r²SCAN+U predicts that Sr6MnIn(BO3)6 (P-1) has a field gradient Vzz (Mn) of -6.08 ×10²¹ V/m², a field gradient's asymmetry (Mn) of 0.17, a quadrupole coupling size (Mn) of 48.5 MHz, a highest NQR line (Mn) of 14.5 MHz, a field gradient Vzz (In) of 3.96 ×10²¹ V/m² and a field gradient's asymmetry (In) of 0.95.